## Y6RhZn (C2/m)
r²SCAN results
density of states within about 0.4 eV of the Fermi level: 1.163 states/eV per atom

## AlNaSe₂ (I4̄2d, #122), neutral vacancy on the selenium sublattice, 32-atom supercell, referenced to the pure elements
LDA results
remark: doubtful: it includes the strain energy of another functional's geometry
formation energy: 3.10 eV

## AuAgSb (F-43m)
GGA-PBEsol results
volume: 22.1 Å³/atom

## Nb₂Zr₃N₅ (C2/m, #12), neutral hydrogen interstitial, 30 atoms per supercell
LDA (VWN) results
density of states within about 0.4 eV of the Fermi level: 0.310 states/eV per atom

## Ti8C2N (C2/m), (001) surface, 9.0 Å film
OFR2 results
density of states within about 0.2 eV of the Fermi level: 1.180 states/eV per atom

## Cs₂SeS₂ (Cmc2₁, #36)
WC results
remark: doubtful: it includes the strain energy of another functional's geometry
formation energy: -0.85 eV/atom

## ZnBe₃Te₄ (P4̄3m, #215)
HSE06 results
calculated widest gap near the Fermi level: 2.678 eV
calculated gap between filled and empty levels: 2.678 eV

## L21 CuNi₂Sb, neutral copper on the nickel site, 32 atoms per supercell
HSE06 results
density of states within about 0.4 eV of the Fermi level: 0.325 states/eV per atom